Compound	Symmetry	System	Method	Remark	Result
fluorinated α-Al2O3 (1-102) with terminal and bridging F coverages of 8.2 and 8.2 nm⁻²	-	recoil ejection of AlF from the surface, outward-normal kick to AlF (3× Al-O, 2× Al-F surface bonds, Al at −1.57 Å relative to the highest atom), 1.22 nm² cell area, 0 K, one trajectory, 15.79 eV recoil	r²SCAN molecular dynamics	-	pull-back force on AlF at 6.67 fs 3.40 eV/Å; pull-back force on AlF at 13.58 fs 4.48 eV/Å; pull-back force on AlF at 21.04 fs 4.34 eV/Å; pull-back force on AlF at 28.03 fs 3.81 eV/Å; pull-back force on AlF at 37.32 fs 3.43 eV/Å; pull-back force on AlF at 47.78 fs 1.84 eV/Å
ScF3(100) (6-fold coordinated site)	-	reaction Sc* + 3 F* + pyridine(g) → Sc vacancy + ScF3(py)(g) (py = pyridine) at a top Sc atom (originally bonded to 6 F), in-plane supercell area: 1.62 nm2	rev-vdW-DF2//r²SCAN+rVV10	not checked against measurements; includes a rearrangement of the surface; the vacancy's form may be peculiar to r2SCAN+rVV10	overall reaction energy per atom removed 2.81 eV
one excess H₂O, molecular or hydrolysed into two hydroxyls, in a-InGaO (In:Ga = 1:5)	-	at a site beside a void where it rests at charge 0 as two hydroxyls, with O bonded to Ga at 1.97 Å, Ga at 2.12 Å, and O bonded to Ga at 1.93 Å, In at 2.17 Å	r2SCAN meta-GGA	a learned potential made the glass; not checked against measurements, and a related check on crystals missed; one site in one model	energy of the dissociated state (two OH groups) relative to the molecular state -0.14 eV
zincblende Al0.67Sc0.33N with 8.33% of the cations replaced by Zn and 8.33% of the anions by O	-	zero pressure, one Al28Sc16Zn4N44O4 SQS	DFT-LDA	not checked against measurements	relative energy with respect to the wurtzite phase 106.6 meV per formula unit
ordered Mg0.25Zn0.75Se	P-43m	vanadium on the Zn site, chemically ordered alloy, elemental reservoirs (Δμi = 0 for all species)	HSE06 hybrid DFT	a hybrid suits this metal reservoir poorly; not checked against measurements	midgap formation energy -0.11 eV; q minimizing the formation energy E_f(q) at EF = Eg/2 above the VBM 1 e; formation energy in the +1 charge state with the Fermi level at the valence band maximum -1.43 eV; formation energy in the 0 charge state with the Fermi level at the valence band maximum -0.01 eV
bare GaN(10-10)	-	surface Ga atom (bonded to 3 N, and to O of the adsorbate; level with the adsorbate-free surface's top heavy atom) beside intact adsorbed HCOOH, coverage 1.01 per nm²	r²SCAN ΔSCF on r²SCAN+rVV10 geometries	its lab check passed, but had no case like this; its calibration, in a metal, may not carry over; at best metastable, as a reacted form is lower	Ga 2p3/2 core-level binding energy (CLBE, from the surface's pre-adsorption vacuum level, aligned to one measured peak) 1121.94 eV
hexagonal La2O3	-	Cr on the La site (Cr_La), charge 0, spin 3/2, about Cs symmetry, nucleus: La with 7 O at 2.34 to 2.74 Å, 3.38 Å from the atom with the most spin, mean of 3 alike	PBEsol on HSE06 geometries	hardly checked against measurements for such a metal; the isotropic part lacks core polarization	¹³⁹La isotropic hyperfine coupling constant 13.3 MHz; anisotropic ¹³⁹La hyperfine coupling constant b (A∥ = a + 2b) 0.74 MHz
a free-standing (110) film of 8 cation layers cut from polar orthorhombic (Pca21) Hf0.5Zr0.5O2	-	polar axis c, Hf and Zr in alternate planes, with 1 × (O added as a peroxide) on each face per 37 Å² cell	r²SCAN+rVV10	not checked against measurements	surface stress along the 5.06 Å cell edge (tensile positive) -2.37 N/m; surface stress perpendicular to the 5.06 Å cell edge (tensile positive) 2.81 N/m; absolute shear surface stress along the 5.06 Å lattice vector 0.01 N/m
otherwise unpassivated InN(10-10) surface	-	reaction SiH3* → SiH2* + H* (decomposition of an adsorbed fragment; the group's H moves to a surface N atom that is two bonds from its site, and its Si atom bonds to a surface In atom that is three or more bonds from its site) at two bonded surface atoms (In-H and N-SiH3), 1.61 nm² simulation cell	r²SCAN+rVV10	-	Bader net atomic charge on the reacting N atom, transition state -1.40 e; Bader net atomic charge on the reacting In atom, transition state 1.47 e; Bader net atomic charge on the reacting Si atom, transition state 1.98 e; Bader net atomic charge on the reacting H atom, transition state 0.08 e
NbN (niobium nitride)	P-6m2	Zr diffusion via vacancies, on the Nb sublattice, in a pair with one Nb vacancy	PBEsol on r²SCAN geometries	the same calculation in r2SCAN missed its lab check	Ea for diffusion at constant cv 2.79 eV
bond-breaking step CH2OH* → CH2* + OH* on the Mo/Si-terminated (110) slab of tetragonal MoSi2	-	-	harmonic transition-state theory on RPBE//rev-vdW-DF2	-	log10 kf(200 °C) in s⁻¹ 8.9; log10 kf(300 °C) in s⁻¹ 9.7; log10 kf(400 °C) in s⁻¹ 10.2; log10 of the site-normalized backward rate constant in s⁻¹ at unit coverages, 300 °C -0.7
anatase TiO2 with 1 Gd for Ti and 1 F for O in 16 formula units	-	lowest arrangement found, stress-free, space group Pm	r²SCAN+rVV10	not checked against measurements	min(a, b, c) 3.778 Å; intermediate lattice parameter 3.803 Å; maximum cell edge length, max(a, b, c) 9.798 Å; V per formula unit 35.20 Å³; max. displacement from ideal site 0.67 Å
ferroelectric orthorhombic HfO2	-	N on the O site (N_O), O site in a shell of 4 Hf, mean radius 2.18 Å, charge states +5 and +4 with net moments of 0 μB and 1 μB respectively, the +4 state being metastable	HISS	it has rearranged away from the named sites; one charge is never the lowest (negative U); an unsure charge correction; a lower structure may be missing	mass-weighted atomic displacement between the relaxed +5 and +4 charge states 6.12 amu^½ Å; largest single-atom relaxation between charge states +5 and +4 0.31 Å
N on O's site in amorphous Ga-Zn oxide (Ga:Zn = 1:1)	-	at an O site originally bonded to Ga at 1.85 Å, Ga at 1.89 Å, Zn at 2.12 Å, Zn at 2.25 Å	HSE06 (relaxed in HSE06)	a learned potential made the glass; not checked against measurements, and a related check on crystals missed; one site in one model	energy of reaction of ½N2 with the oxygen vacancy of charge 0 to give a filled site of charge -1 (Fermi level at the bottom of the conduction band, negative if energetically favourable) -0.53 eV; energy of reaction of ½N2 with the oxygen vacancy of charge +2 to give a filled site of charge -1 (Fermi level at the bottom of the conduction band, negative if energetically favourable) -1.60 eV
a-InGaZnO4 (cooling rate 270 K/ps)	-	O atom (bonded to 3 In and 1 Ga; 3.91 Å from the defect) at an O vacancy with one H 2.7 Å away (charge -1; as H on metal; the missing O was bonded to 1 In, 1 Ga and 1 Zn; the metals nearest to the vacant site are In at 1.3 Å, Ga at 1.6 Å, Zn at 2.7 Å, In at 3.1 Å and Ga at 3.4 Å)	r2SCAN meta-GGA	not checked against measurements; a learned potential made the glass; metals trap two of the electrons, and in HSE06 such forms are almost never as stable as charge +1; without the cell's charged background, about 0.2 eV higher per unit of positive charge; with the core hole its sign may differ	initial-state chemical shift of the O 1s binding energy from its mean in the defect-free film 0.01 eV; O 1s binding energy shift without final-state effects, relative to the same atom in the absence of the defect 0.11 eV
[TiO(C6H4O2)(OH)2]²⁻ + C6H6O2 ⇌ [Ti(C6H4O2)2(OH)2]²⁻ + H2O in water	-	ligand, in any protonation state: catecholate	LC-ωPBE-D3(BJ)/SMD//B3LYP-D4 with no outer waters	not checked against measurements, and ωB97M-V/SMD's mean absolute error on binding constants is 9.3 log units	log K at 25 °C 8.3
amorphous Ga-Zn mixed oxide with a molar Ga-to-Zn ratio of 5:1	-	O atom (bonded to 3 Ga; 3.98 Å from the defect) at an O vacancy holding two H (charge +2; as one H on metal and a hydroxyl; the missing O was bonded to 3 Ga; nearest metals Ga at 1.8 Å, Ga at 2.0 Å, Ga at 2.2 Å, Ga at 3.1 Å and Zn at 3.6 Å)	r2SCAN meta-GGA	not checked against measurements; a learned potential made the glass; without the cell's charged background, about 0.2 eV higher per unit of positive charge; with the core hole its sign may differ	initial-state chemical shift of the O 1s binding energy from its mean in the defect-free film 0.08 eV; O 1s binding energy shift without final-state effects, relative to the same atom in the absence of the defect 0.36 eV
V_Ge near the interface of HfO2-capped SiO2 on Si0.5Ge0.5(001) strained to Si	-	1.7 Å into the Si0.5Ge0.5 from interface 1, the upper (001) face of Si0.5Ge0.5 against SiO2, site bonded to 4 Si	HISS	one site in one model; includes a wider rearrangement of the stack; the same calculation in HSE06 missed its lab check	0/-1 CTL relative to the Si0.5Ge0.5 VBM 0.42 eV
Mo2C (molybdenum carbide)	Pbcn	Cr diffusion via vacancies, Mo-site substitution plus Mo vacancy, a < c < b cell convention	r2SCAN meta-GGA	-	Bader charge of Cr in the lowest-energy configuration 0.93 e; magnetic moment of the chromium atom in the minimum-energy configuration 2.27 μ_B; relaxation volume in the lowest-energy state -6.4 Å³; nearest chromium-carbon separation in the lowest-energy state 2.03 Å
PdSi (palladium silicide)	Pnma	free-standing wire, 0.87 nm across and running along [010],, Pd7Si7 per period, 14 atoms in total	r2SCAN meta-GGA	not checked against measurements	energy ΔE above the bulk crystalline phase (T = 0 K) 0.747 eV per atom; energy relative to bulk, normalised to the nominal surface area (T = 0 K) 1.77 J m-2
RuO2 (ruthenium oxide)	P42/mnm	mode I cleavage on (001), rutile-type, interlayer spacing 1.55 Å at the cleavage plane, Ru and O in the top layer of each surface	r2SCAN meta-GGA	alternating moments, which are left out, would lower it	traction at a rigid opening displacement of 0.15 Å 31.6 GPa; traction at a rigid opening displacement of 0.3 Å 44.5 GPa; traction at a rigid opening displacement of 0.41 Å 46.7 GPa; traction at a rigid opening displacement of 0.45 Å 46.5 GPa; traction at a rigid opening displacement of 0.6 Å 42.9 GPa; traction at a rigid opening displacement of 0.8 Å 34.8 GPa
CH3CH2OH adsorbed on Ru(0001) precovered with 11.8 F per nm²	-	1.02 nm² cell	r²SCAN+rVV10//rev-vdW-DF2	the same calculation in rev-vdW-DF2 missed its lab check on clean surfaces	adsorption energy, with more negative values meaning stronger binding -1.65 eV; adsorption energy relative to that on the clean surface (positive = destabilized) -0.64 eV
rutile GeO2	P42/mnm	Nb on the Ge site (Nb_Ge), spin magnetic moments of 0 and 1 μB in charge states +1 and 0, respectively	HISS	such barriers missed their lab check, and real ones can be far lower	classical e⁻ capture barrier (CCD curve crossing, q_initial = +1) 0.18 eV; Marcus-theory energy barrier to electron capture, initial charge +1 0.18 eV; classical barrier for hole capture at charge state 0 (configuration-coordinate diagram) 1.74 eV; Marcus barrier height for hole trapping at the defect with charge 0 1.65 eV
amorphous In-Ga-Zn-O (In:Ga:Zn = 2:3:1)	-	In atom (bonded to 5 O; 4.00 Å from the defect) at an O vacancy (charge 0; the missing O was bonded to 2 In, 1 Ga and 1 Zn; nearest metals In at 1.9 Å, Ga at 2.2 Å, Zn at 2.4 Å, In at 2.8 Å and Ga at 3.5 Å)	HSE06 on r²SCAN geometries	such values missed their lab check, which had only other elements; a learned potential made the glass	¹¹⁵In quadrupolar coupling constant C_Q 171 MHz